2D heterostructure MoO₃/PtO₂ by r2SCAN+rVV10 => interlayer binding energy 10.2 meV/Å², d_int 2.62 angstrom
1T'-MoTe₂(001)/AlGaN₂(010) [wurtzite (10-10)] by r2SCAN+rVV10 (remark: this method failed a lab check: work of separation) => work of interfacial separation 0.448 J/m²
cubic ZnS(100) grown on SrWO₄(001) by r2SCAN+rVV10 with HSE06 band edges => VBM of ZnS relative to SrWO₄ 2.91 eV, CBM of ZnS relative to SrWO₄ 0.360 eV
tetragonal Ti₂ScC₃ (I4/mmm) by r2SCAN meta-GGA => modulus of rigidity 145 GPa, elastic modulus 356 GPa